r2SCAN predicts that Na2O12Sb5 (space group R3) has a ΔR between polarizations at 555 nm of 1 points.